{"formula": "Ti3AsTe3", "sg": "P63/m", "xc": "r²SCAN+rVV10", "Te 5s orbital occupancy per atom": 1.8, "normalized first moment of the occupied Te 5s projected density of states about E_F [eV]": -11.61, "Te 5p orbital occupancy per atom": 4.4, "normalized first moment of the occupied Te 5p projected density of states about E_F [eV]": -3.24}
{"formula": "ScMg3", "sg": "P4/mmm", "xc": "r²SCAN", "volume [Å^3/atom]": 22.8}
{"formula": "Tl(NO3)3·3H2O", "sg": "R-3", "xc": "r²SCAN+rVV10", "E(VB) − E(VB−1) [eV]": 0.00}
{"formula": "K2Li14Pb3O14", "sg": "Immm", "xc": "HSE", "calculated minimum direct energy gap [eV]": 3.68, "calculated band gap with SOC [eV]": 3.44, "calculated SOC-corrected minimum direct gap [eV]": 3.70}
{"formula": "RbHgRuBr6", "sg": "P312", "xc": "r²SCAN+rVV10", "magnetization M [μB/atom]": 0.00}
{"formula": "Ba7Sn3N2", "sg": "Cmmm", "xc": "r²SCAN", "shortest Ba–N distance [Å]": 2.50, "minimum Sn–Sn interatomic distance [Å]": 3.34, "shortest Ba–Sn distance [Å]": 3.66}
{"formula": "Mg2Fe3Sb", "sg": "R-3m", "xc": "r²SCAN", "G-modulus [GPa]": 54.0, "tensile modulus [GPa]": 136, "Poisson's ratio ν": 0.26, "D_calc [g/cm³]": 5.75, "B [GPa]": 92.3, "universal anisotropy index A^U": 0.29}
{"formula": "La2CuAl", "sg": "Imm2", "xc": "r²SCAN", "volume [Å^3/atom]": 24.7}
{"formula": "BaCaIrGa", "sg": "R3m", "xc": "r²SCAN+rVV10", "plasma energy ħω_p [eV]": 2.26, "RMS Fermi velocity [×10⁵ m/s]": 3.21, "ρ_0 × λ [×10⁻¹⁶ Ω m²]": 34.3, "minimum unscreened plasma frequency [eV]": 2.21, "maximum Drude plasma frequency [eV]": 2.28, "product of resistivity and electron mean free path along the most favourable axis [×10⁻¹⁶ Ω m²]": 33.4}
{"formula": "CsTa(AsO4)2", "sg": "C2/m", "xc": "HSE", "calculated band gap E_g [eV]": 4.91}
{"formula": "WCrCoIr", "sg": "Pmmm", "xc": "r²SCAN", "formation energy from the elements [eV atom⁻¹]": -0.01}
{"formula": "CeTeO5", "sg": "C2/c", "xc": "r²SCAN", "calculated SOC-corrected minimum direct gap [eV]": 1.51}